Within r2SCAN with half a core hole, an O atom (neighbours Ga at 1.85 Å (which has 3 O), Zn at 1.94 Å (4 O), In at 2.12 Å (6 O); 2.89 Å from the defect) at an O vacancy (charge 0; the missing O was bonded to 1 In, 1 Ga and 1 Zn; nearest metals Ga at 1.6 Å, In at 1.8 Å, Zn at 1.9 Å, Zn at 3.1 Å and Zn at 3.1 Å) in a-InGaZnO4 (low density, 5.53 g/cc) (1 eV line broadening, absolute energy scale set by the measured peak of ZnO) (remark: not checked against measurements; a learned potential made the glass; includes a lasting rearrangement of the glass) is found to have an oxygen K-edge photoabsorption cross section at peak 1 of 4 of 0.70 Mb, a peak absorption cross section at the oxygen K edge (2nd peak out of 4) of 1.00 Mb, an O K-edge XAS peak height (absolute cross section, 3rd of 4 peaks) of 0.87 Mb and an oxygen K-edge X-ray absorption cross section at peak 4 of 4 of 0.49 Mb.